reaction CH3* → CH2* + H* on Si-terminated CoSi2(111) precovered with 5.4 CH3 per nm², slab cell with a surface area of 1.12 nm²; harmonic transition-state theory on RPBE//rev-vdW-DF2 (remark: the surface itself rearranges; counts from the reactant's rearranged layer); log10 of the backward rate constant in s⁻¹ (300 °C, per site at unit coverages): 7.5
N vacancy near the interface of SiO₂ on polar GaN surfaces, in GaN, 1.3 Å from interface 1 (GaN (0001), Ga face, against SiO₂), 4 Ga neighbours; HISS (remark: one site in one model; a metastable level in HSE06; the defect moves or rebonds away from this site; includes a wider rearrangement of the stack; a lower state of another sort isn't counted; not converged with the cell's size; the same calculation in HSE06 missed its lab check); transition level above valence band of GaN (+3/+2): 2.43 eV